When the (100) face of tetragonal PbSn₄SeTe₄ (space group I4/mmm, #139) (thickness t = 4.4 Å) is calculated with rev-vdW-DF2, the ionization potential is 4.73 eV.